Calculated properties

crystal; space group; case; functional; remark; result
bare Al(111) substrate; -; ordered monolayer of the carboxylic acid C3H6O2 (R-COOH → RCOO* + ½ H2, R = ethyl); BEEF-vdW on rev-vdW-DF2 geometries; this kind of calculation missed its lab check; packing density with the lowest energy per molecule (out of 3.63, 4.15 and 4.84) 4.15 molecules/nm²
the gas-phase protolysis MoH3Cl + H2 → MoH4 + HCl; -; -; PW6B95-D3(BJ)//ωB97X-D3(BJ); "the same calculation in ωB97M-V missed its lab check on activation energies; the saddle lies below the separated products"; activation enthalpy at 298 K (from separated reactants, triplet path) 140.9 kJ/mol
MgZnSe₂; P-4m2, tetragonal; nitrogen interstitial, ordered alloy, chemical potentials referenced to the elemental phases; r2SCAN+rVV10 with HSE06 band edges; "a lower state may be missing; not checked against measurements"; "formation energy with Fermi level in mid gap 3.20 eV; most stable charge with Fermi level in mid gap 0.00 e"
zincblende aluminium arsenide; -; defect pair of an arsenic vacancy defect and beryllium replacing aluminum, charge -1, Cs symmetry, local vibrational mode: the 3rd highest of 3, in a phonon gap; RPBE at r2SCAN's lattice; its lab check passed, but had no case like this; harmonic wavenumber (64-site cell, one k-point) 285 cm-1
GaF₃(01-12) slab with one more GaF₃ unit; -; ligand transfer F* + SiCl2(CH3)2 → Cl* + SiFCl(CH3)2, which hands Cl to the added Ga atom (originally bonded to 6 F), A = 2.01 nm² per surface cell; r2SCAN+rVV10; "this method missed its lab check on barriers; a bond has opened before the start, over an unknown barrier; a higher saddle may lie on the way; a more strongly bound state lies off this path; includes a rearrangement after desorption; the barrier may be largely the molecule's release from another site"; overall barrier (largest rise from any state to a later one, desorption included) 1.26 eV
ScAl₇N₈; Cm, monoclinic; platinum replacing aluminum, chemically ordered alloy, 2a site, 4 N neighbors, mean bond length 1.91 Å; G0W0@r2SCAN + r2SCAN relaxation energies; "spin-orbit coupling matters here, and is left out; less sure for a partly filled d or f shell; an unsure finite-size correction; the host's gap may be too narrow; not converged with the cell's size; not checked against measurements"; transition level above valence band (-2/-3) 4.32 eV
InAl₃P₄; P-43m, cubic; magnesium replacing indium, ordered alloy, chemical potentials referenced to the elemental phases; rev-vdW-DF2 with HSE06 band edges; not checked against measurements; "formation energy with Fermi level in mid gap -0.37 eV; most stable charge with Fermi level in mid gap -1 e"
copper monoiodide; F-43m, cubic; under (111)[-1-12] shear, all other stress components relaxed; DFT (r2SCAN); -; "distance between the Cu-I neighbours that the load stretches most (at 0% shear strain) 2.604 Å; distance between the Cu-I neighbours that the load stretches most (at 1.4% shear strain) 2.604 Å; distance between the Cu-I neighbours that the load stretches most (at 3.5% shear strain) 2.606 Å; distance between the Cu-I neighbours that the load stretches most (at 7% shear strain) 2.609 Å; distance between the Cu-I neighbours that the load stretches most (at 10.5% shear strain) 2.616 Å; distance between the Cu-I neighbours that the load stretches most (at 14% shear strain) 2.626 Å"
Ni(EtCp)2 adsorbed on Ni/Si-terminated NiSi(111) precovered with 2.6 H per nm²; -; lateral cell area: 1.54 nm²; rev-vdW-DF2; -; "net Bader charge on the adsorbate -0.92 e; work function change on adsorption -0.59 eV; highest harmonic wavenumber of the adsorbate 3152 cm-1"
gaseous MoH(SH)(CO)5; -; -; ωB97X-D3(BJ); -; dipole moment 2.11 D
AlN(10-10) with coadsorbed NH₂ and H, one on each first-layer Al and N atom, respectively; -; "surface N atom (bonded to 2 H and Al, and to Mo of the adsorbate; donating an H bond to N; level with the adsorbate-free surface's top heavy atom) beside intact adsorbed MoO2Cl2, coverage = 1.08/nm2"; r2SCAN+rVV10; -; "shortest bond length N-H 1.02 Å; longest bond length N-H 1.03 Å; bond length N-Al 1.88 Å; bond length N-Mo (to the adsorbate) 2.22 Å; hydrogen-bond length from H to its acceptor (donated to N) 2.22 Å"
RhAl; Pm-3m; Ca migration by the vacancy mechanism, on Rh's site, paired with a vacancy of Rh; PBEsol on r2SCAN geometries; "not checked against measurements; may not be converged with the cell's size"; solute-vacancy binding energy (positive if they attract) 0.26 eV
reaction Mo((CH3)3CN)2(N(CH3)2)2* → Mo((CH3)3CN)2(CH3NCH2)(N(CH3)2)* + H* on Si-terminated tetragonal MoSi2(112) precovered with 2.4 N(CH3)2 per nm²; -; lateral cell area: 1.65 nm²; optB88-vdW//rev-vdW-DF2; the same calculation in rev-vdW-DF2 missed its lab check on clean surfaces' barriers; "activation barrier from the adsorbed reactant 1.76 eV; energy of the transition state relative to the gas-phase reactant -0.71 eV"
a-In–Ga–Zn–O with cation ratio In:Ga:Zn = 4:1:1; -; O atom (neighbours Ga at 2.01 Å (which has 6 O), In at 2.14 Å (5 O), In at 2.19 Å (6 O)), quenched structure 5 without defects, reorganized into a lower-energy form, spectrum broadened by 1 eV, energy scale aligned using the measured ZnO peak; LAK with a full core hole on r2SCAN geometries; "such values missed their lab check; a learned potential made the glass"; "onset of the O K-edge absorption (where the cross-section reaches 0.25 Mb) 530.82 eV; centroid of the O K-edge absorption (over 528 to 548 eV) 538.23 eV; peak energy of the O K-edge absorption (1st of 5 peaks) 532.7 eV; peak energy of the O K-edge absorption (2nd of 5 peaks) 534.5 eV; peak energy of the O K-edge absorption (3rd of 5 peaks) 536.3 eV; peak energy of the O K-edge absorption (4th of 5 peaks) 539.8 eV"
c-elemental silicon; -; defect pair of selenium on a lattice site and germanium on a lattice site, spin magnetic moments of 1 and 0 μB in charge states +1 and 0, respectively; hybrid DFT (HSE06); such values missed their lab check; "emission width at 0 K (electron capture at charge +1) 0.06 eV; emission width at 0 K (hole capture at charge 0) 0.06 eV"
bare Cu(100) substrate; -; ordered monolayer of the thiol C6H5F9S (R-SH → RS* + ½ H2, R = 1H,1H,2H,2H-perfluorohexyl), 3.16 molecules/nm², 1 per cell; optB88-vdW on rev-vdW-DF2 geometries; "not checked against measurements; noisy by about 0.05 eV"; work function of the uncoated surface 4.87 eV
the aqueous cleavage of the Si-Ge bond of SiH2-Ge on an edge of a ten-atom cage cut from silicon and capped with H, as on a (100) face, with Si elsewhere (a cluster model of SiGe) by HF2⁻; -; 3 further explicit waters, etchant at 1 mol/L, associative path; ωB97M-V/SMD//B3LYP-D4; "this method missed its lab check; no saddle was found, so a constrained structure stands in for it"; electronic energy of the second transition state relative to the separated reactants (Si-Ge breaks) 18.9 kJ/mol
reaction CuCl* → Cu* + Cl* on Al/Cu-terminated θ-CuAl2(101); -; -; RPBE//rev-vdW-DF2; it probably has a faster way to split; "activation barrier from the adsorbed reactant 0.07 eV; energy of the transition state relative to the gas-phase reactant -2.73 eV"
magnesium monoxide; Fm-3m, cubic; cobalt interstitial, lowest-energy state along the hop path; DFT (PBEsol); "a rival form or path lies close; not checked against measurements"; "relaxation volume (charge +1, Fermi level at the valence band top) 22.7 Å³; relaxation volume (charge +1, Fermi level at the conduction band bottom) 32.4 Å³"
freestanding nanosheet of polar Pmn2_1-phase HfO₂ with (100) faces and 8 cation layers; -; reference cell for hkl: 3.4 × 5.1 × 3.8 Å, adsorbate loading per face: 2 H₂O per 39 Å²; r2SCAN+rVV10; "not checked against measurements; sensitive to the arrangement of H; the k-mesh can miss a band edge"; electron affinity (from the bulk band edge, mean of both faces) 2.65 eV
Cu substituting for Co at the coincidence interface of Si-terminated CoSi2(111) with N-terminated wurtzite AlN(000-1); -; A = 1.10 nm² per solute, coincidence lattice of 9:13 surface meshes, azimuthal rotation 13.9°, AlN strained by 0.7% and 0.7%; DFT (PBEsol); "not checked against measurements; an idealized interface, with no sites tried inside the AlN"; segregation energy from a substitutional site in bulk CoSi2 (negative if bound) (most stable site) -0.35 eV
a-In–Ga–Zn–O with cation ratio In:Ga:Zn = 2:3:1; -; "Zn atom (bonded to 4 O; 3.79 Å from the defect) at an O vacancy with one H 4.2 Å away (charge -1; as H on metal; the missing O was bonded to 2 In and 2 Ga; the metals nearest to the vacant site are In at 1.6 Å, Zn at 1.8 Å, Ga at 1.9 Å, Ga at 3.1 Å and Ga at 3.6 Å)"; DFT (r2SCAN); "not checked against measurements; a learned potential made the glass; it may ionize in a larger cell; metals trap two of the electrons, and in HSE06 such forms are almost never as stable as charge +1; without the cell's charged background, about 0.2 eV higher per unit of positive charge; with the core hole its sign may differ"; "initial-state Zn 1s binding-energy shift (relative to its element's mean in the defect-free film) 0.16 eV; initial-state Zn 1s binding-energy shift (relative to the same atom without the defect) 0.07 eV"
HfS₂ (P-3m1) with 4.17% V substitution for Hf (6.2×10²⁰ cm⁻³); -; layered bulk, periodic dopants (q = 0), undoped r2SCAN+rVV10 cell, w/o SOC; LAK on r2SCAN+rVV10 geometries; not checked against measurements; "computed mean energy of the second-lowest majority-spin impurity band in the gap (above the valence band edge) 0.82 eV; computed bottom of the second-lowest majority-spin impurity band in the gap (above the valence band edge) 0.78 eV; computed top of the second-lowest majority-spin impurity band in the gap (above the valence band edge) 0.83 eV; filling of the second-lowest majority-spin impurity band in the gap 0.0 %; share on V of the second-lowest majority-spin impurity band in the gap 80 %; share on V's neighbors of the second-lowest majority-spin impurity band in the gap 9 %"
single extra Ni atom in B- and P-containing silicate glass (BPSG) with 3 B and 2 P per 14 Si; -; charge state q = +1, arithmetic mean over cells; DD-PBE0 on r2SCAN geometries; "not checked against measurements; the glass is a bond-switching model"; barrier to migrate 10 Å from its lowest site 1.91 eV
one H atom on free-standing monolayer 1H-WS₂ with two S vacancies, one in each face and as close as they can be; -; -; HSE06-D3(BJ) on r2SCAN+rVV10 geometries; "r2SCAN+rVV10 missed the one such barrier measured; only between two bound sites, not for getting free; leaving the opening costs more; partly strain, at r2SCAN+rVV10's lattice constant"; barrier to pass through the sheet from where it lands 0.58 eV
amorphous ternary oxide containing gallium and zinc in a mole ratio of 1 to 2; -; "O atom (bonded to 3 Zn; to 1 Ga and 2 Zn without the defect; 2.56 Å from the defect) at an O vacancy (charge +2; the missing O was bonded to 1 Ga and 3 Zn; nearest metals Zn at 2.5 Å, Zn at 2.7 Å, Zn at 2.8 Å, Zn at 2.9 Å and Ga at 3.0 Å)"; LAK on r2SCAN geometries; "such values missed their lab check; a learned potential made the glass; includes a lasting rearrangement of the glass"; quadrupole coupling C_Q of ¹⁷O 4.25 MHz
thermal ALD of Mo on Mo(110) from Mo((CH₃)₃CN)2(N(CH₃)₂)2, then O₂, then CH₃OH; -; doses: 10 Pa for 2 s then 100 Pa for 10 s then 100 Pa for 10 s, with 5 s purges; a mean-field microkinetic model on rev-vdW-DF2 (worse than guessing on published processes); "this model missed its lab check; the model has no sink for the precursor's carbon, so any that stays limits growth; saturation is unsure, as dense layers rebuild the surface; no growth of Mo; that may be false, as this functional puts deposition too far uphill"; net Mo growth per cycle (400 °C) 0.0084 atoms/nm²
Ge(110) capped by a monolayer of F, one on each topmost Ge; -; "etch step (*Ge)(*GeF)GeF2 + F(g) → (*GeF)GeF3 + *Ge• (F• breaking the Ge-Ge back bond; once the site has reacted with 1 F2), A = 1.36 nm² per surface cell"; r2SCAN+rVV10; -; length of the new Ge-F bond in the product 1.69 Å
amorphous ternary oxide containing indium and zinc in a mole ratio of 1 to 5; -; "O atom (bonded to 2 In and 2 Zn; 3.66 Å from the defect) at an O vacancy (charge +2; the missing O was bonded to 4 Zn; nearest metals Zn at 1.9 Å, Zn at 2.0 Å, Zn at 2.1 Å, Zn at 2.9 Å and Zn at 3.3 Å)"; DFT (r2SCAN); "such values missed their lab check; a learned potential made the glass"; "quadrupole coupling C_Q of ¹⁷O -2.26 MHz; field-gradient asymmetry η 0.39"
bare TiN(100); -; "C atom (in C3H7O; bonded to H, O and 2 C) of the adsorbed product of the step Ti(OiPr)4 → Ti(OiPr)3* + OiPr*, coverage 0.86 per nm²"; r2SCAN on r2SCAN+rVV10 geometries; "not fully relaxed in its magnetic state; the product may have lower forms; the hole is probably overscreened in this small cell"; "Bader charge of C (with the core hole, counting its charge) -0.48 e; adsorbate's gain of Bader electrons with the core hole (which overstates the charge transfer) 0.63"
the reaction SiH2Cl2* → SiH2Cl* + Cl* on Co/Si-terminated CoSi(100) precovered with 13.7 Si per nm²; -; 1.17 nm² cell; r2SCAN+rVV10//rev-vdW-DF2; "the same calculation in rev-vdW-DF2 missed its lab check on clean surfaces' barriers; the slab's lower magnetic state isn't used"; "activation barrier from the adsorbed reactant 0.73 eV; reverse activation barrier from the separately adsorbed products 1.78 eV; energy of the transition state relative to the gas-phase reactant 0.32 eV"
F occupying the oxygen site in a-Ga₂O₃; -; averaged over sites; DFT (r2SCAN); "a learned potential made the glass; not checked against measurements"; Fermi level, counted upwards from the conduction band minimum, at which the ion takes two electrons and parts into a neutral O vacancy and a distant ion (charge +1) 0.14 eV